Calculated properties

Fm-3m BaS(100) on I4/mcm RbN3(112), fit 3 by r²SCAN+rVV10 => work of separation per unit area 0.389 J m-2, minimum interfacial distance 2.83 Å, interface dipole potential 0.676 eV